| crystal | case | method | remark | result |
|---|---|---|---|---|
| metal-ferroelectric-metal stack of (001)-oriented Pca2_1 HfO2 and Si-terminated MoSi2(001) at zero bias | 8 cation planes thick, tetragonal MoSi2 strained to fit the film, abrupt single-domain model, polarization counted from cubic fluorite | LDA on r²SCAN+rVV10 geometries | the same calculation in r2SCAN+rVV10 missed its lab check; includes any change in the interface's bonding | change in the electron barrier on polarization switching (pointing away from the electrode minus toward it) -0.89 eV |
| gas-phase ligand exchange TaCp(CO)4 + AlCl3 → TaCl(CO)4 + AlCpCl2 | - | ωB97X-D3(BJ) | - | Ta-Cl distance (new bond in the first product) 2.32 Å; Ta-Cl Mayer bond order (new bond in the first product) 1.09; Hirshfeld charge on the Ta in the first product 0.32 e; Al-C distance (new bond in the second product) 2.19 Å; Al-C Mayer bond order (new bond in the second product) 2.18; Hirshfeld charge on the Al in the second product 0.46 e |
| amorphous indium gallium oxide with an atomic In:Ga ratio of 1:2 | O atom (bonded to 3 In; 3.11 Å from the defect) at an O vacancy holding one H (charge -1; as H on metal; the missing O was bonded to 1 In and 2 Ga; nearest metals Ga at 1.8 Å, In at 2.1 Å, Ga at 2.4 Å, In at 3.0 Å and Ga at 3.6 Å) | LAK on r²SCAN geometries | such values missed their lab check; a learned potential made the glass; it may ionize in a larger cell; metals trap two of the electrons, and in HSE06 such forms are almost never as stable as charge +1 | quadrupole coupling C_Q of ¹⁷O 3.30 MHz |
| Bi-for-Hf substitution in amorphous Hf41Si11N48 | mean across local environments, one per site | PBEsol on r²SCAN geometries | not checked against measurements; a learned potential made the glass | substitution energy (against bulk Bi and bulk Hf) 4.30 eV |